Computed values

PBEsol+D3 run on ZnTe [I-4m2, #119], neutral antisite Zn on the Te sublattice (Zn_Te), 32-atom simulation cell, +1.2% equibiaxial strain parallel to (001) (remark: doubtful: a missing or small moment may come from starting with too little spin, or none) finished: net spin moment of the cell = 0.000 μB, largest spin moment on one atom = 0.000 μB
PBEsol run on AgNO3 [R3c, #161], Cd replacing Ag (Cd_Ag), 25% Cd doping (remark: doubtful) finished: net spin moment of the cell = 0.184 μB, largest spin moment on one atom = 0.036 μB